BaAg2GeSeTe3 (space group P1, no. 1) / DFT-r2SCAN / lattice constant a 6.804 Å / lattice constant b 6.936 Å / lattice constant c 7.001 Å